{"compound": "Al5S8", "space_group": "F-43m", "system": "C substituting for S (3-fold site), 1 in 32", "method": "DFT-r2SCAN", "density of states within about 0.4 eV of the Fermi level [states/eV per atom]": 0.000}
{"compound": "Mn5NiCo4", "space_group": "P4/mmm", "method": "PBEsol+DMFT", "largest lasting moment of a d shell in the paramagnet [μB]": 3.459, "largest instantaneous moment of a d shell [μB]": 3.634}
{"compound": "Ag4Al3", "space_group": "R-3m", "system": "(11-20) surface, 7.2 Å film", "method": "DFT (LDA)", "work function [eV]": 4.2}
{"compound": "Mg4STe3", "space_group": "Pmm2", "method": "DFT-r2SCAN", "lattice constant a [Å]": 4.427, "lattice constant b [Å]": 8.917, "lattice constant c [Å]": 6.203}